compound, symmetry, system, functional, remark, result
Cs1 H2 Rb1, "P4/mmm, no. 123", biaxially strained by -1.2% in the (110) plane, DFT-PBEsol, -, softest optical mode frequency at q = 0 (negative if unstable) 27.11 cm⁻¹; one-third of the trace of the high-frequency dielectric tensor 3.752; long-wavelength index of refraction (isotropic average) 1.937
Pt2 S3 Te1, "P3m1, no. 156", -, rVV10, -, average DOS within approximately ±0.2 eV of the Fermi level 0.235 states/eV per atom; GH 31.06 GPa; E_VRH 77.71 GPa; C11 164.4 GPa; C12 52.44 GPa; C13 35.06 GPa
Ge2 S1 Se2 Sn1, "P-3m1, no. 164", -, PET-MAD-S 1.6 (machine-learned potential), -, bulk modulus B 57 GPa
copper monoxide, "P4_2/mmc, no. 131", sheared by +4.5% between the [001] and [100] axes, SG4, -, calculated band gap Eg 0.00 eV
Ag1 Cd1 Pd2, "Fm-3m, no. 225", -, OFR2, -, heat of formation -0.26 eV per atom
C1 Ge6 Pb1 Si6, "Cm, no. 8", biaxially strained by -0.5% in the (001) plane, BEEF-vdW, -, cell volume per atom 21.0 Å³ per atom
C2 Mg2 Nb1 Zr3, "P3m1, no. 156", -, DFT-HSE06, -, softest optical mode frequency at q = 0 (negative if unstable) 41.23 cm⁻¹
Cs2 H5 In1, "P4/mmm, no. 123", -, DFT-PBEsol, -, electron effective mass 0.39 mₑ
AgNi2IO6, R3, +1% biaxial strain in the (0001) plane, DFT-HSE06, not the ground state, calculated band gap Eg 2.12 eV
Co3 Ir1 Ni1, "Imm2, no. 44", "+2% (010) biaxial strain, out-of-plane dimension fixed", rVV10, -, magnetic moment 0.00 μB per atom
Ag1 C2 Na1, "P4_2/mmc, no. 131", -, DFT (LDA), -, mh* (harmonic average over directions) 1.179 mₑ
Cd1 In1 Li1 Se3, "Cm, no. 8", biaxially strained by +3% in the (010) plane, TASK, -, calculated band gap Eg 2.27 eV